Computed values

At the PBEsol level, Co₃PtCu (R3m) (at 2.5 GPa) shows a magnetic moment of 1.06 μ_B/atom.
At the HSE06 level, Tl2AgRhCl6 (Fm-3m) (remark: doubtful: two programs disagree under PBEsol) shows a hole effective mass (harmonic mean over directions) of 1.571 m0.